At the HISS level, the (110) C4 Hf1 N1 Zr4 surface (No. 139) (d_slab = 9.3 Å) shows a work function Φ of 3.53 eV.